At the PBEsol level, ScBi2SeS3Cl (Cm) shows a mean S–neighbor distance (3 nearest neighbors) of 2.629 Å and a mean Se–neighbor distance (3 nearest neighbors) of 2.739 Å.